formula  symmetry  case  theory  calculated band gap E$_g$ [eV]
MnAlSi  P4/nmm  (001) surface, 11.4 Å film  v2-sregTM  0.00